DFT results

RuCaBH (P4/nmm) by DFT-PBEsol -> electrical resistivity of a square nanowire 8 nm wide at 300 K 60.1 uOhm cm
CaGeSb2 (P4/mmm) by DFT-r2SCAN -> net spin moment 0.00 Bohr magnetons per atom